Simulation summary

LDA run on SiGe3 (space group I-42d) (remark: doubtful: it includes the strain energy of another functional's geometry) finished: E_form = 0.01 eV atom⁻¹
PBEsol run on La3Hg2 (space group I4/mmm) finished: lowest zone-centre optic mode frequency (negative when imaginary) = 34.42 cm^-1
N12-SX run on KMgRhCl6 (space group P312) finished: computed smallest valence-to-conduction band gap at the same k-point = 3.745 eV
PBEsol run on orthorhombic WRuPtNi (space group Pmmm, No. 47) finished: average volume per atom = 13.5 Å^3/atom
HSE06 run on tetragonal PbLaS2F (space group P4/nmm, No. 129), in the unit cell of BaLaS2F finished: average nearest-neighbor distance ⟨dNN⟩ = 2.691 Å, average nearest-neighbor distance at the 4-coordinate Pb site = 2.584 Å
LDA run on monoclinic AgPt2Si (space group C2/m, No. 12), in the unit cell of RhPt2Si finished: density of states within about 0.2 eV of the Fermi energy = 0.276 states/eV per atom
TM run on CdMgSSe (space group Cm) (remark: doubtful: it includes the strain energy of another functional's geometry) finished: E_form = -0.96 eV atom⁻¹
PBEsol run on orthorhombic W2NiB2 (space group Immm, No. 71) finished: ρ_calc = 14.63 g/cm³, average nearest-neighbor distance ⟨dNN⟩ = 2.086 Å, unit-cell parameter a = 3.183 Å, lattice constant b = 4.535 Å, unit-cell edge length c = 7.046 Å, average nearest-neighbor distance at the 4-coordinate Ni site = 2.081 Å
HSE06 run on La3ZnCdSn2 (space group Imm2) finished: E_form = -0.71 eV atom⁻¹
LDA run on tetragonal LiAuMoO4 (space group I-4, No. 82) (remark: doubtful: it relaxed to a cell whose proportions differ from the given one's by over 8%) finished: reciprocal of the direction-averaged inverse hole effective mass = 3.602 m_e
PET-OMat-S (machine-learned potential) run on rhombohedral Ti3Mg2 (space group R-3m, No. 166) finished: average volume per atom = 19.0 Å^3/atom
TM run on orthorhombic NbZr2CN2 (space group Imm2, No. 44) finished: average volume per atom = 11.8 Å^3/atom
r²SCAN run on tetragonal Mg2SSe (space group I-42d, No. 122), under biaxial strain of -1% in the (001) plane (remark: without LO-TO splitting) finished: highest Γ-point phonon frequency = 344 cm^-1
HSE06 run on ScTaO4 (space group C2/c), -3.6% biaxial strain in the (001) plane finished: computed bandgap energy = 5.41 eV
WC run on PdAg2Br6 (space group P-31m) finished: second-order elastic constant C44 = 10.33 GPa, Poisson's ratio (Hill) = 0.416, longitudinal wave speed cL in a polycrystal = 3.347 km s⁻¹, transverse acoustic velocity vT in polycrystalline form = 1.267 km s⁻¹, Debye characteristic temperature from elastic data = 146.4 K
HSEsol run on orthorhombic LaIrPt (space group Imma, No. 74), in the unit cell of LaIrNi finished: density of states within about 0.2 eV of the Fermi energy = 0.465 states/eV per atom